{"formula": "Mg3Pb3Se5Te", "sg": "#156", "xc": "DFT-r2SCAN", "E_form [eV atom⁻¹]": -0.91}
{"formula": "Cs2NaFeBr6", "sg": "Fm-3m", "xc": "mBEEF", "remark": "not the ground state", "E_form [eV atom⁻¹]": -1.54}